Simulation summary

Q: What does r²SCAN and HSE06 give for Ba2CaCuGa2F14 in #15?
A: The highest polar LO phonon frequency is 588 1/cm.